Task: estimate the r2SCAN meta-GGA result for monoclinic Ni$_2$La$_3$Si$_4$ [C2/m, No. 12].
Answer: mean Bader charge (La) 1.51 e, mean Bader charge (Ni) -0.79 e and mean Bader charge (Si) -0.74 e